Formula & Symmetry & Theory & Calculated electronic band gap [eV] \\
\hline
BN$_{4}$Sc$_{3}$ & #187 & HSE06 & 1.15 \\
LiNaO$_{6}$Ta$_{2}$ & #38 & PBEsol & 2.47 \\